[r2SCAN+rVV10] a 2-atom Ti cluster on bare C54-TiSi2(001), lowest form found, including any reaction with the surface (remark: may include a change of the surface itself; it reacts with the surface, and a lower structure may well be missing; the thin slab distorts; the surface is metastable, as it has a lower form): minimum Ti–Ti distance within the cluster = 2.94 Å, minimum distance to surface Si atoms = 2.53 Å, cluster net charge from Bader analysis = 2.05 e, net Hirshfeld spin moment of the cluster = 0.7 μ_B, metal–support adhesion energy of the whole cluster, with the free cluster held in its adsorbed shape (positive if bound) = 10.43 eV